First-principles data

Q: What does r²SCAN give for NbRaO3F (No. 36)?
A: The volumetric mass density is 6.50 g/cm^3, the decomposition energy (negative if stable) is 67 meV atom⁻¹ and the cohesion energy is 6.15 eV atom⁻¹.

Task: estimate the r2SCAN+rVV10 result for ZnSr2As2 (No. 72).
Answer: volumetric mass density 4.88 g/cm^3 and cohesion energy 3.50 eV atom⁻¹

Q: What does r2SCAN+rVV10 give for Hg5Cl4 (No. 12)?
A: The volumetric mass density is 7.95 g/cm^3, the decomposition energy (negative if stable) is 14 meV atom⁻¹ and the cohesion energy is 1.64 eV atom⁻¹.

Q: What does r²SCAN give for Au2SbP2 (No. 12)?
A: The volumetric mass density is 8.91 g/cm^3, the decomposition energy (negative if stable) is -4 meV atom⁻¹, the cohesion energy is 3.37 eV atom⁻¹ and the DOS at the Fermi level is 0.02 per eV per atom.

Task: estimate the rev-vdW-DF2 result for BiCaI (No. 129).
Answer: volumetric mass density 6.45 g/cm^3, decomposition energy (negative if stable) 38 meV atom⁻¹ and DOS at the Fermi level 0.19 per eV per atom

Task: estimate the r²SCAN result for GaCaSiH (No. 129).
Answer: volumetric mass density 3.41 g/cm^3, decomposition energy (negative if stable) 96 meV atom⁻¹, cohesion energy 3.36 eV atom⁻¹ and DOS at the Fermi level 0.18 per eV per atom

Task: estimate the r²SCAN result for Ga10NiLa2 (No. 139).
Answer: volumetric mass density 6.98 g/cm^3, decomposition energy (negative if stable) -10 meV atom⁻¹, cohesion energy 3.69 eV atom⁻¹ and DOS at the Fermi level 0.23 per eV per atom

Q: What does r2SCAN+rVV10 give for ZnSr2O2I2 (No. 12)?
A: The volumetric mass density is 5.14 g/cm^3, the decomposition energy (negative if stable) is -6 meV atom⁻¹ and the cohesion energy is 4.24 eV atom⁻¹.

Q: What does r²SCAN give for Mo3Zr3SiP2 (No. 189)?
A: The volumetric mass density is 7.40 g/cm^3, the decomposition energy (negative if stable) is 13 meV atom⁻¹, the cohesion energy is 6.00 eV atom⁻¹ and the DOS at the Fermi level is 0.54 per eV per atom.

Task: estimate the r2SCAN+rVV10 result for PtCaP (No. 187).
Answer: volumetric mass density 7.48 g/cm^3, decomposition energy (negative if stable) 25 meV atom⁻¹, cohesion energy 5.21 eV atom⁻¹ and DOS at the Fermi level 0.39 per eV per atom

Q: What does r2SCAN+rVV10 give for Cd2RaAs2 (No. 164)?
A: The volumetric mass density is 7.04 g/cm^3 and the cohesion energy is 2.83 eV atom⁻¹.

Q: What does r2SCAN+rVV10 give for AgCl (No. 221)?
A: The volumetric mass density is 6.24 g/cm^3, the decomposition energy (negative if stable) is 104 meV atom⁻¹ and the cohesion energy is 2.81 eV atom⁻¹.
As measured, AgCl (Fm-3m) has a cohesive energy of 533.3 kJ/mol (298 K). As measured, AgCl (cerargyrite, Fm-3m) has a density of 5.6 g/cm³.